compound	system	functional	remark	dNN(Li–Ge) [angstrom]	Li–Ge distance (2nd to 4th nearest Ge atoms) [angstrom]
germanium-I	substitutional lithium impurity (Li_Ge), -1 charge state with 2 unpaired e⁻	r2SCAN meta-GGA	rough, as its electronic state depends on the k-points	2.36	2.43